First-principles data

r2SCAN+rVV10 run on TaO2(ClO2) [P2] finished: mean atomic volume = 14.9 Å³/atom